Simulation summary

| crystal | system | functional | remark | result |
|---|---|---|---|---|
| the reaction CH3CHCH2N(CH3)CH3* → CH3CHCH2* + N(CH3)2* on Al/Cu-terminated θ-CuAl2(101) | - | r2SCAN+rVV10//rev-vdW-DF2 | not checked against measurements | ΔE$_r$ (each adsorbed species calculated separately) -0.22 eV |
| amorphous oxide of In and Ga in the atomic ratio 1:2 | O atom (neighbours Ga at 1.84 Å (which has 4 O), Ga at 1.91 Å (4 O), Ga at 1.94 Å (3 O); 2.43 Å from the defect) at an O vacancy (charge 0; the missing O was bonded to 2 In and 1 Ga; nearest metals Ga at 1.4 Å, In at 2.1 Å, In at 2.5 Å, Ga at 2.9 Å and Ga at 3.3 Å) | r2SCAN meta-GGA | not checked against measurements; a learned potential made the glass; with the core hole its sign may differ | initial-state ΔBE(O 1s) vs. the O mean in the defect-free film 0.32 eV; O 1s binding energy shift in the initial-state approximation, relative to the same atom without the defect 0.60 eV |
| Si$_2$N$_2$O on a Si(001) substrate | Si dangling bond (backed by three Si, a centre of the Pb family) with added Cl near the interface, at a depth of 0.9 Å in the Si from interface 1 | HISS | one site in one model; the site was built around H, so may be tight; a lower structure may be missing; not checked against measurements | binding energy E$_b$ referenced to an isolated Cl atom, positive for a bound state, with the defect charge unchanged at 0 2.74 eV; E$_{bind}$ (isolated Cl atom reference, E$_F$ = E$_{VBM}$(Si), > 0 if bound) 2.55 eV; binding energy E$_b$ with respect to a free Cl atom (E$_F$ at Si mid-gap, E$_b$ > 0 if bound) 2.74 eV; Cl binding energy with respect to the isolated atom, Fermi energy at the conduction-band edge of Si (positive if binding is favourable) 2.73 eV |
| adsorbate-free monoclinic HfO$_2$($\bar{1}$11) | band of the Hf-F stretch of F bonded to Hf and Mo (mixed with the symmetric Mo-F stretch of F bonded to Hf and Mo; the highest in wavenumber of 3 such; one mode per cell) at the reacting site after the step MoF6 → MoF5* + F*, computational cell 1.3 nm² in area | DFT (PBEsol) | such values missed their lab check in r2SCAN+rVV10; other bonds also changed, which the equation doesn't show; the product may have lower forms | ν̃_harm 506 cm-1 |
| A-type La$_2$O$_3$ | defect pair of a vacant O site and a N atom occupying an O lattice site, charge -1, at a 4-fold site of O and a 6-fold site of O, Cs symmetry, atom: the defect's N, with 4 La as neighbours | HSE06 at r2SCAN's lattice | - | largest wavenumber from the one-atom partial Hessian (rest of the lattice frozen) 485 cm-1 |
| Si2Cl6 adsorbed on Ni/Si-terminated NiSi(111) precovered with 1.9 Me-amd per nm² | 1.54 nm² cell, Me-amd: N,N'-dimethylacetamidinate | optB88-vdW//rev-vdW-DF2 | the same calculation in rev-vdW-DF2 missed its lab check on clean surfaces; the search may have missed a lower arrangement of the layer | adsorption energy E$_{ads}$ (negative = bound) -0.93 eV |
| single platinum atom on the (0001) face of osmium | - | transition-state theory on r2SCAN+rVV10 | this method missed its lab check on barriers | surface-diffusion hop rate per path, lowest-barrier direction, 25 °C 940000 s⁻¹; surface-diffusion hop rate per path, lowest-barrier direction, 100 °C 1.8e+07 s⁻¹; surface-diffusion hop rate per path, lowest-barrier direction, 250 °C 5.1e+08 s⁻¹; surface-diffusion hop rate per path, lowest-barrier direction, 400 °C 3.2e+09 s⁻¹ |
| zincite (ZnO) | defect pair of a Li atom occupying a Zn lattice site and a Cu atom occupying a Zn lattice site, charge -1, spin 1/2, about Cs symmetry, nucleus: O with 3 Zn at 1.96 to 1.97 Å and 1 Cu at 2.01 Å, 2.01 Å from the atom with the most spin, mean of 2 alike | DD-PBE0 on HSE06 geometries | the sign means little, as η is near 1 | ¹⁷O nuclear quadrupole coupling e²Qq/h 0.62 MHz |
| SiO2 on 4H-SiC(1-100) | C atom (bonded to 3 Si at 1.79 to 1.81 Å; 2.8 Å from the defect's centre; 0.8 Å into the 4H-SiC from the interface) at C on Si's site (charge -1; spin moment 1 μB; 2.3 Å into the 4H-SiC from the interface) in a stack | HSE06 hybrid DFT | one small model of the interface | q$_{IAO}$(C) in the ground state -1.24 e |
| amorphous In-Ga-Zn oxide (In:Ga:Zn = 2:3:1) | O atom (bonded to 3 Ga at 1.81 to 1.90 Å), defect-free, quenched sample 6 | HSE06 on r2SCAN geometries | such values missed their lab check; a learned potential made the glass | ¹⁷O C_Q 6.26 MHz |
| the reaction SiH2CH3* → SiHCH3* + H* on Si-terminated HfSi(210) (axes b < c < a) | - | rev-vdW-DF2 | not checked against measurements | ΔE$_r$ (each adsorbed species calculated separately) 0.12 eV |
| (101) surface of α-cristobalite SiO$_2$ with 4.9 Q³ silanols per nm² | reaction O-GaMe2* + AcOH → O-GaMe(OAc)* + CH4 (co-reactant's ligand exchange; following O-H* + GaMe3 → O-GaMe2* + CH4; the grafted Ga is bonded to one O and one OH of the surface), simulation box cross-sectional area: 1.63 nm2 | r2SCAN+rVV10 | not checked against measurements; includes a rearrangement of the surface | E$_{ads}$ before reaction (negative = bound) -1.03 eV |